1. MoPtAl2 [P4/mmm], on the lattice of MoCuAl2: HISS (remark: doubtful: differences from other cells or methods may come from unequal k-meshes, smearings or other settings) lowest zone-center optical phonon frequency (negative if imaginary) 122.5 cm⁻¹
2. Sc3As2S [P-3m1], +2.4% biaxial strain in the (0001) plane: PET-OMAD-S (machine-learned potential) lowest zone-center optical phonon frequency (negative if imaginary) 118.7 cm⁻¹
3. Ta5Mo [P4/mmm]: PBEsol lowest zone-center optical phonon frequency (negative if imaginary) 50.45 cm⁻¹
4. CaTlSbI4Br2 [C2]: r2SCAN lowest zone-center optical phonon frequency (negative if imaginary) 18.82 cm⁻¹, mean clamped-ion dielectric constant 4.550, polarization-averaged long-wavelength refractive index 2.133
5. PbSn2ZnS4 [Cm], +3% biaxial strain in the (100) plane: r2SCAN lowest zone-center optical phonon frequency (negative if imaginary) 41.96 cm⁻¹, mean clamped-ion dielectric constant 8.467, polarization-averaged long-wavelength refractive index 2.910
6. La6AsPSe4 [C2/m]: PET-OMat-S (machine-learned potential) lowest zone-center optical phonon frequency (negative if imaginary) 73.73 cm⁻¹
7. Sn3Ge8Si [P3m1], +6.75% shear strain between [11-20] and [0001]: PBEsol lowest zone-center optical phonon frequency (negative if imaginary) 30.34 cm⁻¹
8. RbAuSe2O8 [P-1]: r2SCAN lowest zone-center optical phonon frequency (negative if imaginary) 41.07 cm⁻¹, mean clamped-ion dielectric constant 3.216, polarization-averaged long-wavelength refractive index 1.793